DFT results

Crystal & Symmetry & Theory & Result \\
\hline
YIn$_2$GeTe$_4$ & P2/m & r2SCAN+rVV10 & D(E$_F$) with spin-orbit interaction 0.37 per eV per atom \\
Ta$_5$Si$_3$B & P6$_3$/mcm & r²SCAN & D(E$_F$) with spin-orbit interaction 0.40 per eV per atom; cohesion energy calculated with SO coupling 7.09 eV atom⁻¹ \\